DFT results

Task: estimate the SevenNet-l3i5 (machine-learned potential) result for Bi2OTeCl2 (P-4m2) (remark: without LO-TO splitting).
Answer: highest zone-center phonon 213 cm⁻¹

Q: What does vdW-DF2 give for Au1 Hg1 Sn8 (C222) (+1.6% uniaxial strain along [100])?
A: The calculated band gap is 0.00 eV.

Task: estimate the PBE+D3(BJ) result for MoSnSe4 (P-6m2).
Answer: formation energy -0.29 eV per atom

Task: estimate the PBE result for Co1 Ge2 Ni3 Si2 (Pm) (+4.5% biaxial strain in the (001) plane).
Answer: calculated band gap 0.00 eV